formula, system, method, remark, high-frequency dielectric constant along a, high-frequency relative permittivity ε_∞ in the b direction, optical dielectric constant along the c axis
(100) TiO2/SnO2 SL (anatase), "2 and 2 cation planes in turn, stress-free, space group Pmna, the ideal anatase cell's axes", PBEsol, the same calculation in PBEsol on the r2SCAN+rVV10 structure missed its lab check, 5.08, 4.99, 5.08
a (100) superlattice of anatase TiO2 and SiO2, "3 and 1 cation planes in turn, stress-free, space group Pmma, the ideal anatase cell's axes", PBEsol on r²SCAN+rVV10 geometries, this method missed its lab check, 5.94, 6.14, 5.64